Calculated properties

Formula & Symmetry & Theory & Result \\
\hline
NbTeSe & Imm2 & PBEsol & volumetric mass density 6.42 g/cc; energy relative to competing phases 63 meV per atom; N(EF) 0.82 per eV per atom \\
W6O15N & P2/m & r2SCAN & smallest eigenvalue of the plasma frequency tensor 0.88 eV; intermediate principal plasma energy normalized to the largest 0.65; fraction of incident solar radiation absorbed by a flat surface 59 %; light transmittance τv of a layer of thickness 200 nm under daylight illumination 5 %; plasmonic quality factor −ε1/ε2 at 555 nm 0.00; reflectivity at 555 nm 13 % \\